Simulation summary

DFT-HSE06 predicts that a near-interface dangling-bond defect on a Si atom bonded to three O atoms, in SiO2 on (001) silicon (model 3) (3.6 Å into the amorphous SiO2 from interface 2, total charge 0, reaction: Si-H + H2O → Si-OH + H2) (remark: one path at one site in one model; an end point may not be fully relaxed; not checked against measurements) has an activation energy of the forward reaction of 1.55 eV, an energy of the transition state relative to the final state of 2.17 eV and an energy of the final state relative to the initial state of -0.61 eV.